DFT results

Within DFT (r2SCAN), CoRu2S4 [R3m] is found to have a formation energy per atom of -0.5 eV atom⁻¹.
Within DFT (r2SCAN), monoclinic Tl5Hg2Te5 [C2/m] is found to have a net spin moment of 0.0 μB/atom.
Within DFT (r2SCAN), rhombohedral Nb2CuAl3 [R-3m] is found to have a width of the photon-energy interval showing hyperbolic behaviour of 0.00 eV, a CIELAB chroma C*_ab of 3, a CIE L* of 77, an a* of 2, a CIELAB yellow-blue coordinate b* of -2 and a lowest principal plasma energy of 1.90 eV.
Within DFT (r2SCAN), orthorhombic Sr5TaN5 [Pbcm] is found to have a shear modulus of 38 GPa and a Young's modulus of elasticity of 98 GPa.
Within DFT (r2SCAN), orthorhombic NiTi2O5 [Cmcm] is found to have a highest magnetic moment on any atom of 1.61 μ_B, a magnetisation μ_0M of 0.00 T and an energy by which FM order is favored over the best competing order of -4 meV per magnetic atom.
Within DFT (PBEsol), YMn4Ga4Al4 [I4/mmm] is found to have a mean spin polarisation of the phonon-limited current of 21 %, a maximum spin polarization of the phonon-limited current over all directions of 23 %, a magnitude of the average transport spin polarization (electron–phonon scattering only) of 21 % and a smallest principal value of the phonon-limited resistivity tensor at room temperature of 40.47 uOhm cm.
AgIn2AsSe2 [I-4m2] was studied in hybrid DFT (HSE06), where its p-type Fermi surface complexity factor calculated with the HSE06 hybrid functional equals 0.7, its minimum effective mass of holes over all directions at the HSE06 level equals 0.51 m₀, its HSE06 hole effective mass along the heaviest direction equals 0.82 m₀, its smallest HSE06 direct gap between the top two valence bands near the band edge equals 0.09 eV, its assured N_v*K* for holes (HSE06) equals 0.7 and its assured hole density-of-states effective mass (HSE06) equals 0.44 m₀.
Within phonons alone in r2SCAN, at 300 K, rock-salt ZrN [Fm-3m] is found to have an electron MFP at room temperature (r²SCAN, incl. SOC correction if any) of 4.8 nm and an intrinsic (phonon-limited) resistivity ρ_e-ph at room temperature (r²SCAN plus SOC correction, if any) of 14.45 uOhm cm.
tetragonal MoGeSi [P4/nmm] was studied in phonons alone in r2SCAN, at 300 K, where its electronic mean free path ℓ at room temperature calculated with r²SCAN equals 30.0 nm.
orthorhombic MgZnPtO4 [Imma] was studied in DFT (r2SCAN), where its ρ equals 7.53 g cm⁻³, its ΔE vs. competing phases equals -25 meV/atom and its cohesive energy equals 4.54 eV atom⁻¹.
Within DFT (r2SCAN), K2BaBi3O9 [P-3m1] is found to have a formation energy per atom of -1.5 eV atom⁻¹.
Within DFT (r2SCAN), monoclinic TiNb2C2 [C2/c] is found to have a formation energy per atom of -0.7 eV atom⁻¹.
tetragonal FeCo4Al3 [P4/mmm] was studied in DFT (r2SCAN), where its ρ equals 6.81 g cm⁻³, its ΔE vs. competing phases equals 21 meV/atom, its cohesive energy equals 4.73 eV atom⁻¹ and its density of states at the Fermi energy equals 0.23 per eV per atom.
tetragonal SrInBi2 [P4/mmm] was studied in r2SCAN, for the best-conducting or the mean polarisation, where its lowest plasmon energy (best-conducting or mean polarization) equals 11.21 eV.
Within hybrid DFT (HSE06), orthorhombic ordered CdSe0.75S0.25 [Pmn21] is found to have a theoretical lowest direct bandgap of 1.72 eV.
Within DFT (r2SCAN), monoclinic ordered CdGeAs1.5P0.5 [C2] is found to have a formation energy per atom of -0.2 eV atom⁻¹.
trigonal BaVTeO6 [P-31c] was studied in DFT (r2SCAN), where its formation energy per atom equals -2.2 eV atom⁻¹.
Within DFT (r2SCAN), β-bismuth ferrite [Pnma] is found to have a shear modulus of 73 GPa and a Young's modulus of elasticity of 192 GPa.
Within Meep, on r2SCAN+rVV10 with the gap of G0W0 from r2SCAN, zinc telluride (gap: G0W0, wavelength: 193, period: 100, width: 30, height: 150) is found to have a wire grid polarizer contrast ratio at 193 nm of 22.5 dB and a TM transmittance of the wire-grid polarizer at 193 nm of 33 %.
AgRuO4 [I41/a] was studied in DFT (r2SCAN), where its atomic volume equals 13 Å3/atom.
Within DFT (r2SCAN), triclinic Bi4Ru6O19 [P1] is found to have an atomic volume of 12 Å3/atom.
Cs2TeO4 [Pnma] was studied in DFT (r2SCAN), where its r2SCAN high-frequency relative permittivity equals 2.74.
Within hybrid DFT (HSE06), Ba2InTaO6 [Fm-3m] is found to have a theoretical band gap E_g of 6.0 eV.
Within DFT (r2SCAN), monoclinic Zr4GeSb7 (210) [Pm] is found to have a surface energy of 0.9 J/m2.